DFT results

SiHI on Si/Ti-terminated Ti$_{5}$Si$_{3}$(0001) | rev-vdW-DF2 (remark: the program warned about an electronic state) | d$_{min}$(Si–Ti), adsorbate Si to surface Ti 2.43 Å | d$_{min}$(H–Ti), adsorbate H to surface Ti 2.01 Å | d$_{min}$(I–Ti), adsorbate I to surface Ti 2.86 Å | Si–H bond distance in the adsorbate 1.58 Å | Si–I bond distance in the adsorbate 2.65 Å
adsorbed SiH$_{3}$ on clean TiN(100), coverage 0.86 per nm², intact | vdW-DF2 | d$_{min}$(Si_ads-Ti_surf) 2.70 Å
SiH3 adsorbed on bare C54-TiSi2(001), coverage 0.64 per nm², intact | r2SCAN+rVV10 (remark: the thin slab distorts; the surface is metastable, as it has a lower form) | d$_{min}$(Si_ads-Ti_surf) 2.89 Å | shortest interfacial Si–Si bond (adsorbate–surface) 2.33 Å | d$_{min}$(H_ads-Ti_surf) 1.85 Å | largest Δd(Si-H) on adsorption 0.244 Å
Si$_{2}$H$_{6}$ on unpassivated, bare Ti(0001), coverage 0.84 per nm², reacted: split into Si2H2 (on Ti) and 4 × H (on Ti), 4 Si-H bonds opened | RPBE (remark: may include a change of the slab's magnetic state; the slab's magnetism is unchecked) | d$_{min}$(Si_ads-Ti_surf) 2.48 Å
SiH3Cl adsorbed on Si-terminated TiSi(210) (axes b < c < a) | rev-vdW-DF2 | d$_{min}$(Si–Ti), adsorbate Si to surface Ti 2.54 Å | minimum Si(ads)-Si(surf) bond distance 2.75 Å | d$_{min}$(H–Ti), adsorbate H to surface Ti 1.83 Å | d$_{min}$(Cl–Ti), adsorbate Cl to surface Ti 2.66 Å | d$_{max}$(Si-H) within the adsorbate 1.64 Å | Si–Cl bond distance in the adsorbate 2.28 Å